[PBEsol] Pd₂Hf [Immm], with the lattice vectors of TaPd₂: electrical resistivity at 300 K = 13.6 uOhm cm